First-principles data

crystal & case & functional & remark & intrinsic coercive field from the path's steepest slope (forward) [MV/cm] & intrinsic coercive field from the path's steepest slope (backward) [MV/cm] \\
\hline
polar Pca2₁ phase of HfO₂ with 3.12 cat.% Sr and compensating vacancies on 1.56% of O sites & (111) film at -2% biaxial strain, one quasi-random Hf31SrO63 cell, uniform polarization reversal with the polar and spacer layers swapping roles & LDA & the same calculation in r2SCAN+rVV10 missed its lab check; real films switch at far lower fields & 13.4 & 9.0 \\
polar orthorhombic (Pca21) HfO2 with uncompensated vacancies on 4.69% of the O sites & stress-free, Hf32O61 cell, uniform polarization reversal with the polar and spacer layers swapping roles & LDA & the same calculation in r2SCAN+rVV10 missed its lab check; real films switch at far lower fields & 19.2 & 12.9 \\
noncentrosymmetric orthorhombic Pca2₁ polymorph of HfO₂ & (101) film at -1% biaxial strain, uniform polarization reversal with the polar and spacer layers swapping roles & r2SCAN+rVV10 & this method missed its lab check; real films switch at far lower fields & 14.5 & 14.5 \\
polar Pca2₁ phase of Hf₀.₅Zr₀.₅O₂ with 6.25 cat.% Y and compensating vacancies on 1.56% of O sites & (001) film at -3% biaxial strain, one quasi-random Hf15Zr15Y2O63 cell, uniform polarization reversal through the tetragonal structure & PBEsol & the same calculation in r2SCAN+rVV10 missed its lab check; real films switch at far lower fields & 10.1 & 7.7 \\
HfO₂ (polar orthorhombic, No. 29) doped with Y and Ta on 6.25% and 6.25% of the cation sites respectively & stress-free, one quasi-random Hf28Y2Ta2O64 cell, uniform polarization reversal with oxygen crossing the cation planes, through Pbcm & PBEsol & the same calculation in r2SCAN+rVV10 missed its lab check; real films switch at far lower fields & 18.3 & 18.3 \\
polar o-HfO₂ with 6.25% of the cations replaced by Ce & (001) film at -2% biaxial strain, one quasi-random Hf30Ce2O64 cell, uniform polarization reversal with the polar and spacer layers swapping roles & r2SCAN & the same calculation in r2SCAN+rVV10 missed its lab check; real films switch at far lower fields & 17.7 & 17.8 \\
polar o-ZrO₂ with 6.25% of the cations replaced by La, placed by filling adjacent cation planes normal to its b axis in turn, and 1.56% of the O sites vacant for compensation & stress-free, Zr30La2O63 cell, uniform polarization reversal with the polar and spacer layers swapping roles & LDA & the same calculation in r2SCAN+rVV10 missed its lab check; real films switch at far lower fields & 8.9 & 6.9 \\
polar Pca2₁ phase of HfO₂ with 3.12 cat.% Ca and compensating vacancies on 1.56% of O sites & (111) film at +1% biaxial strain, one quasi-random Hf31CaO63 cell, uniform polarization reversal with oxygen crossing the cation planes, through Pbcm & PBEsol & the same calculation in r2SCAN+rVV10 missed its lab check; real films switch at far lower fields & 20.2 & 18.8 \\
wurtzite Al₀.₆₇Sc₀.₃₃N with Be on 12.5% of the cation sites and compensating vacancies on 4.17% of the N sites & stress-free, one quasi-random Al26Sc16Be6N46 cell, uniform polarization reversal through the layered hexagonal structure & r2SCAN & the same calculation in r2SCAN+rVV10 missed its lab check; real films switch at far lower fields & 14.5 & 14.1 \\
polar orthorhombic (Pca21) HfO2 with Fe on 18.8% of the cation sites and compensating vacancies on 4.69% of the O sites & stress-free, one quasi-random Hf26Fe6O61 cell, uniform polarization reversal with oxygen crossing the cation planes, through Pbcm & r2SCAN & the same calculation in r2SCAN+rVV10 missed its lab check; an electronic state is unsure; real films switch at far lower fields & 20.5 & 22.8 \\
polar Pca2₁ phase of Hf₀.₅Zr₀.₅O₂ with 6.25 cat.% Ga and compensating vacancies on 1.56% of O sites & (111) film at 0% biaxial strain, one quasi-random Hf15Zr15Ga2O63 cell, uniform polarization reversal with oxygen crossing the cation planes, through Pbcm & LDA & the same calculation in r2SCAN+rVV10 missed its lab check; real films switch at far lower fields & 16.9 & 16.7 \\
polar o-ZrO₂ with 6.25% of the cations replaced by Ti & (001) film at -3% biaxial strain, one quasi-random Zr30Ti2O64 cell, uniform polarization reversal with the polar and spacer layers swapping roles & r2SCAN+rVV10 & this method missed its lab check; real films switch at far lower fields & 12.7 & 12.7 \\
polar orthorhombic (Pca2_1) ZrO₂, Sn on 3.12% of cation sites, uncompensated O vacancies on 1.56% of O sites & stress-free, one quasi-random Zr31SnO63 cell, uniform polarization reversal with the polar and spacer layers swapping roles & r2SCAN+rVV10 & this method missed its lab check; real films switch at far lower fields & 8.8 & 7.8 \\
polar orthorhombic (Pca21) Hf0.5Zr0.5O2 with Sc on 6.25% of the cation sites and compensating vacancies on 1.56% of the O sites & (001) film at +3% biaxial strain, one quasi-random Hf15Zr15Sc2O63 cell, uniform polarization reversal with oxygen crossing the cation planes, through Pbcm & r2SCAN+rVV10 & this method missed its lab check; real films switch at far lower fields & 16.0 & 15.6 \\
wz-Al₀.₆₇Sc₀.₃₃N with a cation-site In concentration of 12.5% & stress-free, one quasi-random Al26Sc16In6N48 cell, uniform polarization reversal through the layered hexagonal structure & r2SCAN & the same calculation in r2SCAN+rVV10 missed its lab check; real films switch at far lower fields & 15.5 & 15.4 \\
ZrO₂ (polar orthorhombic, No. 29) doped with Y and Ta on 12.5% and 12.5% of the cation sites respectively & stress-free, one quasi-random Zr24Y4Ta4O64 cell, uniform polarization reversal with oxygen crossing the cation planes, through Pbcm & PBEsol & the same calculation in r2SCAN+rVV10 missed its lab check; real films switch at far lower fields & 14.7 & 15.7 \\
polar Pca2₁ phase of HfO₂ with 6.25 cat.% Al and compensating vacancies on 1.56% of O sites & (001) film at -2% biaxial strain, one quasi-random Hf30Al2O63 cell, uniform polarization reversal through the tetragonal structure & PBEsol & the same calculation in r2SCAN+rVV10 missed its lab check; real films switch at far lower fields & 10.9 & 8.9 \\
polar orthorhombic (Pca21) ZrO2 with Sc on 3.12% of the cation sites and Nb on 3.12% of the cation sites & stress-free, one quasi-random Zr30ScNbO64 cell, uniform polarization reversal through the tetragonal structure & r2SCAN+rVV10 & this method missed its lab check; real films switch at far lower fields & 10.5 & 10.7 \\
HfO₂ (polar orthorhombic, No. 29) doped with La and Ta on 6.25% and 6.25% of the cation sites respectively & stress-free, one quasi-random Hf28La2Ta2O64 cell, uniform polarization reversal with the polar and spacer layers swapping roles & PBEsol & the same calculation in r2SCAN+rVV10 missed its lab check; another path to the same state is lower; real films switch at far lower fields & 12.1 & 13.4 \\
Sc-doped wurtzite GaN with Sc on 41.7% of cation sites, filling adjacent (0001) planes one after another & stress-free, Ga28Sc20N48 cell, uniform polarization reversal through the layered hexagonal structure & PBEsol & the same calculation in r2SCAN+rVV10 missed its lab check; real films switch at far lower fields & 19.5 & 16.2 \\
polar Pca2₁ phase of HfO₂ with 3.12 cat.% Mg and compensating vacancies on 1.56% of O sites & (111) film at +3% biaxial strain, one quasi-random Hf31MgO63 cell, uniform polarization reversal with the polar and spacer layers swapping roles & PBEsol & the same calculation in r2SCAN+rVV10 missed its lab check; another path to the same state is lower; real films switch at far lower fields & 11.5 & 10.1 \\
polar orthorhombic (space group No. 29) HfO₂ with Si on 6.25% of cation sites, the dopants arranged to fill adjacent cation planes normal to c in turn & stress-free, Hf30Si2O64 cell, uniform polarization reversal with oxygen crossing the cation planes, through Pbcm & r2SCAN & the same calculation in r2SCAN+rVV10 missed its lab check; real films switch at far lower fields & 28.0 & 29.1 \\
polar orthorhombic (Pca21) HfO2 with Al on 6.25% of the cation sites, Ti on 3.12% of the cation sites and compensating vacancies on 1.56% of the O sites & stress-free, one quasi-random Hf29Al2TiO63 cell, uniform polarization reversal with the polar and spacer layers swapping roles & r2SCAN+rVV10 & this method missed its lab check; real films switch at far lower fields & 13.5 & 10.3 \\
polar Pca2₁ phase of Hf₀.₅Zr₀.₅O₂ with 3.12 cat.% Mg and compensating vacancies on 1.56% of O sites & (001) film at 0% biaxial strain, one quasi-random Zr16Hf15MgO63 cell, uniform polarization reversal with oxygen crossing the cation planes, through Pbcm & r2SCAN & the same calculation in r2SCAN+rVV10 missed its lab check; real films switch at far lower fields & 16.5 & 16.5 \\
polar o-Hf₀.₅Zr₀.₅O₂ with 6.25% of the cations replaced by Ti & (111) film at +3% biaxial strain, one quasi-random Hf15Zr15Ti2O64 cell, uniform polarization reversal through the tetragonal structure & r2SCAN+rVV10 & this method missed its lab check; real films switch at far lower fields & 8.2 & 5.9 \\
ZrO₂ (polar orthorhombic, No. 29) doped with Sc and Ta on 6.25% and 6.25% of the cation sites respectively & stress-free, one quasi-random Zr28Sc2Ta2O64 cell, uniform polarization reversal through the tetragonal structure & LDA & the same calculation in r2SCAN+rVV10 missed its lab check; real films switch at far lower fields & 11.1 & 11.9 \\
polar orthorhombic (Pca2_1) Hf₀.₅Zr₀.₅O₂, Ge on 3.12% of cation sites, uncompensated O vacancies on 1.56% of O sites & stress-free, one quasi-random Zr16Hf15GeO63 cell, uniform polarization reversal with the polar and spacer layers swapping roles & PBEsol & the same calculation in r2SCAN+rVV10 missed its lab check; another path to the same state is lower; real films switch at far lower fields & 15.4 & 14.5 \\
polar o-Hf₀.₅Zr₀.₅O₂ with 6.25% of the cations replaced by Ce & (111) film at +1% biaxial strain, one quasi-random Hf15Zr15Ce2O64 cell, uniform polarization reversal with the polar and spacer layers swapping roles & PBEsol & the same calculation in r2SCAN+rVV10 missed its lab check; another path to the same state is lower; real films switch at far lower fields & 12.9 & 12.7 \\
polar orthorhombic (Pca21) HfO2 with Sc on 12.5% of the cation sites and compensating vacancies on 3.12% of the O sites & stress-free, one quasi-random Hf28Sc4O62 cell, uniform polarization reversal with oxygen crossing the cation planes, through Pbcm & PBEsol & the same calculation in r2SCAN+rVV10 missed its lab check; real films switch at far lower fields & 17.2 & 17.6 \\
wz-GaN with a cation-site Y concentration of 16.7% & stress-free, one quasi-random Ga40Y8N48 cell, uniform polarization reversal through the layered hexagonal structure & LDA & the same calculation in r2SCAN+rVV10 missed its lab check; real films switch at far lower fields & 30.5 & 30.5 \\
polar orthorhombic (Pca21) HfO2 with La on 6.25% of the cation sites, Ce on 3.12% of the cation sites and compensating vacancies on 1.56% of the O sites & stress-free, one quasi-random Hf29La2CeO63 cell, uniform polarization reversal with oxygen crossing the cation planes, through Pbcm & PBEsol & the same calculation in r2SCAN+rVV10 missed its lab check; real films switch at far lower fields & 17.4 & 17.5 \\
polar orthorhombic (Pca21) Hf0.5Zr0.5O2 with La on 6.25% of the cation sites and compensating vacancies on 1.56% of the O sites & (111) film at +3% biaxial strain, one quasi-random Hf15Zr15La2O63 cell, uniform polarization reversal with oxygen crossing the cation planes, through Pbcm & PBEsol & the same calculation in r2SCAN+rVV10 missed its lab check; real films switch at far lower fields & 17.9 & 16.7 \\